{"formula": "γ2-Mn5Al8", "sg": "R3m", "case": "Ru substituting for Al (next to 8 Al and 3 Mn), 1 in 16", "xc": "DFT (LDA)", "remark": "doubtful: it includes the strain energy of another functional's geometry", "substitutional energy [eV]": 0.8}
{"formula": "Ba3W2O9", "sg": "R-3c", "case": "Hf substituting for Ba, 1 in 6", "xc": "BEEF-vdW", "remark": "doubtful: it includes the strain energy of another functional's geometry", "substitutional energy [eV]": 3.6}
{"formula": "hexagonal Rh3W (10-11) surface", "sg": "P6_3/mmc", "case": "film 12.7 angstroms in thickness", "xc": "DFT-PBEsol", "calculated electronic band gap [eV]": 0.0}
{"formula": "monoclinic Pt3S3Se5Sn", "sg": "Pm", "case": "neutral Pt vacancy (V_Pt) (next to 1 S and 5 Se), pure-element reservoirs, 24-atom supercell", "xc": "rVV10", "defect formation energy [eV]": 3.0}